Computed values

Compound & Space group & Case & Functional & Result & experimental value \\
\hline
MnGe$_{7}$O$_{16}$ & #71 & - & DFT-HSE06 & calculated energy band gap 3.31 eV & - \\
ScIrTe & #216 & - & DFT-r2SCAN & theoretical density 9.69 g/cc; energy relative to competing phases 73 meV atom⁻¹; energy of cohesion 5.48 eV/atom; density of states at the Fermi energy 0.00 per eV per atom & - \\
Ba$_{3}$SrSc$_{2}$Ta$_{2}$O$_{12}$ & #224 & - & HSEsol & calculated energy band gap 4.69 eV & - \\
Ge$_{2}$VO$_{6}$ & #136 & - & r2SCAN+U & net magnetization 0.00 μB per atom & - \\
LiNbIr$_{6}$ & #225 & - & time-dependent r2SCAN & main EELS peak energy (TDDFT) 29.8 eV & - \\
(SF$_{3}$)(BF$_{4}$) & #198 & - & HSE06+D3 & net magnetization 0.00 μB per atom & - \\
Sc$_{5}$TiN$_{6}$ & #12 & - & DFT-r2SCAN & cell volume per atom 11.0 A^3/atom & - \\
Sc$_{2}$TeSe$_{2}$ & #71 & - & phonons at Γ and the response to a field (r2SCAN+rVV10) & DC dielectric constant specified in the AMSET settings 20.7; effective POP energy 33 meV & - \\
Sn$_{4}$PS$_{2}$Cl & #5 & - & DFT-HSE06 & calculated energy band gap 1.02 eV & - \\
AlTiTe & #129 & - & optB86b-vdW & net magnetization 0.00 μB per atom & - \\
NdCrS3 & P21/c & - & DFT-r2SCAN & cell volume per atom 20.7 A^3/atom & - \\
Sr$_{2}$AuO$_{3}$ & #12 & gap: HSE06, wavelength: 589, thickness: 500 & r2SCAN with spin-orbit coupling, by independent particles and with the shift to HSE06's gap & polarization-dependent absorption edge shift including spin-orbit effects 0.95 eV; α at 589 nm with spin–orbit interaction 0 per μm; upper limit of solar power conversion efficiency (PCE) for a 500 nm film with SOC included 14.8 %; electronic part of the relative permittivity at the IPA level with spin-orbit effects 5.74 & - \\
β-V$_{2}$O$_{5}$ & #11 & - & r2SCAN+rVV10 & static ε$_{r}$ 28.9 & V2O5 (Pmmn): static permittivity = 14 \\
MgMn$_{4}$Be$_{10}$As$_{10}$ & #12 & - & DFT-r2SCAN & G 49 GPa; Young's modulus E 122 GPa & - \\
Cs$_{2}$Tl$_{8}$LuAl$_{9}$Ge$_{10}$O$_{40}$ & #81 & - & DFT-HSE06 & calculated min. direct gap 4.77 eV; theoretical density 4.55 g/cc; energy relative to competing phases 19 meV atom⁻¹ & - \\
ReOs$_{2}$GaGe$_{4}$ & #34 & temperature: 300 & DFT-r2SCAN & κ$_{L}$,c(300 K) from DFT (r2SCAN) + phonon BTE 1.64 W/(m K) & - \\